{"formula": "O(2×2)/Ru(0001) surface with hcp-site O at 1/4 ML coverage", "case": "O atom (bonded to C, and to Ru of the surface) of intact adsorbed MeCHO, adsorbed at an areal density of 0.99/nm²", "xc": "r²SCAN+rVV10", "O-C bond distance [angstrom]": 1.23, "O(adsorbate)-Ru(surface) bond distance [angstrom]": 2.13, "z − z(top heavy atom of the adsorbate-free surface) [angstrom]": 0.9}
{"formula": "amorphous InGaZnO4 of low density (5.53 g/cm³)", "case": "O atom (bonded to 1 In, 1 Ga and 1 Zn; 2.99 Å from the defect) at interstitial H (charge -1; as a hydroxyl; nearest metals Ga at 2.3 Å, Zn at 2.4 Å, Zn at 2.7 Å, Ga at 2.8 Å and In at 2.9 Å)", "xc": "HSE06 on r²SCAN geometries", "remark": "such values missed their lab check; a learned potential made the glass; metals trap two of the electrons, and in HSE06 such forms are almost never as stable as charge +1", "¹⁷O quadrupole coupling constant (C_Q) [MHz]": 5.79}
{"formula": "fluorite CeO2", "case": "nitrogen interstitial", "xc": "r²SCAN with HSE06 band edges", "remark": "a lower state may be missing; r2SCAN misplaces the host's 4f levels; a charge may not be stable; the carriers may be the host's own; the host's gap may be too narrow", "(-/3-) transition level above the valence band [eV]": 3.59, "(-/3-) transition level below the conduction band [eV]": 0.04}
{"formula": "In,Ta-codoped polar orthorhombic Hf0.5Zr0.5O2 (Pca2₁) with 3.12% In and 3.12% Ta on the cation sites", "case": "cell and ions relaxed to zero stress, single Hf15Zr15InTaO64 SQS cell, single-domain state, 1 along the long axis, 3 along P measured from the fluorite phase", "xc": "HSE", "remark": "not checked against measurements", "e33 [C m⁻²]": -1.39, "e31 [C m⁻²]": -2.16, "e32 [C m⁻²]": -1.61, "e15 [C m⁻²]": -0.35, "e24 [C m⁻²]": 0.57}
{"formula": "tetragonal (P42/nmc) Hf0.5Zr0.5O2 doped with Sn on 6.25% of the cation sites, plus uncompensated vacancies on 3.12% of the O sites", "case": "σ = 0, single SQS configuration, Hf15Zr15Sn2O62", "xc": "HSE06 on r²SCAN+rVV10 geometries", "remark": "the same calculation in r2SCAN+rVV10 missed its lab check", "ΔE relative to the polar Pca2_1 phase [meV per formula unit]": 27.7}
{"formula": "bismuth-doped InAs (F-43m) with a dopant concentration of 5.6×10²⁰ atoms/cm³ (3.12% of the arsenic replaced)", "case": "periodically repeated neutral impurity, at the pure host's r2SCAN+rVV10 lattice constants, SOC not included", "xc": "HSE06 on r²SCAN geometries", "remark": "not checked against measurements", "relative conduction band velocity at EF assuming one electron per dopant (doped over undoped, with the dopant-array band-folding correction)": 1.01, "Bloch spectral weight of the unfolded CB where EF would lie if each dopant donated one electron [%]": 97, "relative Bi weight in conduction-band states at the one-electron-per-dopant filling level [%]": 1.2, "site-projected conduction-band weight (replaced atom, before doping, at the level reached with one electron per dopant) [%]": 1.2}
{"formula": "GeCl4 + BH3 → GeHCl3 + BH2Cl (gas-phase ligand exchange)", "xc": "CCSD(T)//ωB97X-D3(BJ)", "remark": "not checked against measurements", "heat of reaction ΔH at 298 K [kJ mol⁻¹]": -39.6}
{"formula": "gas-phase reaction BiI2 → BiI + I", "xc": "CCSD(T)//PBE0-D3(BJ)", "remark": "not checked against measurements; spin-orbit coupling is treated only roughly", "BDE_298 [kJ mol⁻¹]": 151.3}